1. aminated monoclinic HfO2(001) slab with 3.8 NH2 and 3.8 OH per nm², both in bridge sites, surface N atom (bonded to 2 H and Hf, and to F of the adsorbate; 1.1 Å above the adsorbate-free surface's top heavy atom) beside reacted F2 (split into F (on N) and F (on Hf)), coverage 0.95 per nm²: HSE06 ΔSCF on r2SCAN+rVV10 geometries (remark: its lab check passed, but had no case like this; the surface is metastable, as it has a lower form; other products may be lower; less sure, as electrons probably drifted into a level that the hole pulls down) EB(N 1s) (adsorbate-free surface E_vac = 0, calibrated to one experimental line) 407.21 eV
2. bare β-Si3N4(0001), N atom (bonded to 2 C and Zr) of intact adsorbed Zr(NMe2)4, coverage 0.67 per nm²: HSE06 ΔSCF on r2SCAN+rVV10 geometries (remark: its lab check passed, but had no case like this; the surface is metastable, as it has a lower form; partly dissociated, with a bond stretched by over 18%) EB(N 1s) (adsorbate-free surface E_vac = 0, calibrated to one experimental line) 403.40 eV, XPS chemical shift of N 1s from the substrate component 0.75 eV